Simulation summary

Co2PtNi (I4/mmm), (100) surface, 7.2 Å film | DFT-PBEsol | net magnetization 1.2 Bohr magnetons per atom